We ran r2SCAN+SOC on a K-for-Ba substitution (KBa) in monoclinic barium bismuthate (C2/m) (1/6 substitution) and found that its calculated width of the largest electronic gap close to EF is 0.820 eV and its calculated E_LUMO − E_HOMO is 0.000 eV. We ran r2SCAN+rVV10 on a neutral Mn-on-Cu antisite defect (MnCu) in TlCuMnSe2 (thallium copper manganese selenide) (I-4m2) (25-atom simulation cell) (remark: not the ground state) and found that its calculated width of the largest electronic gap close to EF is 0.392 eV and its calculated E_LUMO − E_HOMO is 0.000 eV. We ran HSE on Sn substituting for Sb (site 4 of 5) in Ga3Al3PSb5 (Pmm2) (1 in 10) and found that its calculated width of the largest electronic gap close to EF is 0.446 eV and its calculated E_LUMO − E_HOMO is 0.000 eV. We ran DD-RSH-CAM on a W-for-vanadium substitution (W(V)) in MgVO3 (magnesium vanadium oxide) (Cmcm) (1/8 substitution) and found that its calculated width of the largest electronic gap close to EF is 4.029 eV, its calculated E_LUMO − E_HOMO is 3.195 eV, its net μ_spin per cell is 7 μB and its largest atomic spin magnetic moment is 0.830 μB.